Simulation summary

Sr<sub>8</sub>Sb<sub>5</sub>Te (I-4), Ba substitutional on Sr (site 1 of 2), 1 in every 16 substituted
functional: r²SCAN
substitution energy E<sub>sub</sub>: 0.00 eV

FeSeS(010) slab (P2<sub>1</sub>/c), d<sub>slab</sub> = 5.5 Å
functional: HSE
calculated smallest direct gap: 2.263 eV

NiAgCu<sub>2</sub>(11-20) slab (R3m), d<sub>slab</sub> = 3.9 Å
functional: HISS
remark: doubtful
electron work function: 4.15 eV

MnCuGa, (11-20)-cut slab, thickness of about 8 Å, with substitution of the outermost Cu by Ag
functional: GGA-PBEsol
nearest-neighbor distance averaged over all atoms: 2.480 Å
out-of-plane distance between the outermost atoms: 6.885 Å
distance from a substituted site to the nearest host atom in the film: 2.550 Å

YFeCrSi<sub>2</sub>(100) slab (I-4m2), d<sub>slab</sub> = 5.8 Å
functional: r²SCAN
net magnetization: 0.93 μ_B/atom

orthorhombic yttrium orthoferrite(100) slab (Pnma), d<sub>slab</sub> = 5.5 Å
functional: vdW-DF
DOS within ~0.2 eV of E<sub>F</sub>: 0.486 states/eV per atom
near-E<sub>F</sub> spin polarization: -61.93 %
largest atomic spin magnetic moment: 2.871 μB

CsClF<sub>6</sub> (R-3), neutral H interstitial defect, 24-atom supercell, elemental reference states
functional: SevenNet-l3i5+D3(BJ) (machine-learned potential)
formation energy E<sub>f</sub>: -2.98 eV

BaMo<sub>6</sub>Te<sub>8</sub> (R-3)
functional: GGA-PBEsol
remark: doubtful: the average over energy may be far from the value at the Fermi level itself, and can even change the other way
DOS within ~0.4 eV of E<sub>F</sub>: 0.330 states/eV per atom

CuAsSe<sub>2</sub>(100) slab (Pna2<sub>1</sub>), d<sub>slab</sub> = 7.6 Å
functional: HISS
calculated E<sub>g</sub>: 1.25 eV

NbCr<sub>2</sub>Mn<sub>3</sub>Ru<sub>6</sub> (C2/m)
functional: GGA-PBEsol
mean atomic volume: 13.3 Å³ per atom

Sc<sub>3</sub>Ru<sub>3</sub>BP<sub>2</sub> (P-62m), Cu substitutional on Ru, 11.1% Cu substitution
functional: r²SCAN
DOS within ~0.4 eV of E<sub>F</sub>: 0.329 states/eV per atom

BeZn3Se3S (R3m)
functional: HSE
ρ: 4.754 g/cm^3
nearest-neighbor distance averaged over all atoms: 2.278 Å
a: 7.779 Å
lattice parameter c: 9.482 Å
average nearest-neighbor distance around Se (CN = 4): 2.402 Å
average nearest-neighbor distance around S (CN = 4): 2.318 Å

CoPt<sub>3</sub>Ni<sub>2</sub>Al<sub>6</sub> (C2/m), Cd substitutional on Al (next to 2 Co, 2 Ni and 4 Pt), 1 in every 12 substituted
functional: r²SCAN
remark: not the ground state
DOS within ~0.4 eV of E<sub>F</sub>: 0.326 states/eV per atom
near-E<sub>F</sub> spin polarization: -6.95 %
total spin moment m<sub>s</sub> of the cell: 3.352 μB
largest atomic spin magnetic moment: 1.536 μB

ordered KNa<sub>1.5</sub>Li<sub>0.5</sub>NiO<sub>2</sub> (C222)
functional: HISS
remark: doubtful
calculated E<sub>g</sub>: 3.75 eV

BaMgO2 (P3121), neutral Ba vacancy, 36-atom cell
functional: r²SCAN
calculated widest DOS gap near the Fermi level E<sub>F</sub>: 3.676 eV
calculated HOMO-LUMO gap: 0.000 eV

Ag2GaBS4 (I-4), (100) surface, 5.5 Å film
functional: HSE
electron affinity: 3.33 eV